Computed values

compound; functional; d_min(adatom–Al) at the saddle point of the lowest-energy hopping path [angstrom]; height above the topmost atom of the clean surface at the saddle point of the lowest-barrier hop [angstrom]; net Bader charge at the saddle point of the lowest-energy hopping path [e]; adatom local spin magnetic moment, magnitude, by Hirshfeld analysis at the saddle of the minimum-barrier hop [μB]
Co/Al(111) (single adatom, 3% biaxial tensile strain); r²SCAN+rVV10; 2.39; 1.66; -1.16; 1.99